PBEsol run on RhB (P63/mmc) finished: ΔHf = -0.4 eV atom⁻¹
r²SCAN run on Mg4PbP2Bi2 (P4/mmm, #123) finished: ΔHf = -0.3 eV atom⁻¹
HSE06 run on V7InN2 (P4/mmm, #123) (remark: doubtful: it includes the strain energy of another functional's geometry) finished: ΔHf = -0.6 eV atom⁻¹
PBEsol+D3 run on LuCuZnAs2 (P3m1) (remark: doubtful: it includes the strain energy of another functional's geometry) finished: ΔHf = -0.6 eV atom⁻¹